r²SCAN run on monoclinic AuAg2PdBa8 [P2/m] finished: main component Vzz of the EFG tensor at Au = 4.08 ×10²¹ V/m², quadrupole asymmetry parameter for gold = 0.54, magnitude of CQ(Au) = 53.9 MHz, highest ν_NQR(Au) = 28.2 MHz
r2SCAN + SOC run on Cu2TcI6 [R-3] finished: magnetic anisotropy constant K = -1.22 MJ/m³, magnetic anisotropy energy (MAE) = -2.2 meV per magnetic atom
HSE06 run on Cu10Te4S13 [Cm], interstitial Cu (remark: further charges may be stable) finished: (1−/1+) transition level above the valence band = 1.11 eV, (1−/1+) transition level below the conduction band = 0.14 eV
r2SCAN with HSE06 band edges run on rhombohedral Nb7TaLi8O24 [R3], F_O, site 9b at 0.02 0.67 0.22, in the growth that favours it most (remark: further charges may be stable) finished: E_f(q = 0, EF = E_VBM) = 0.82 eV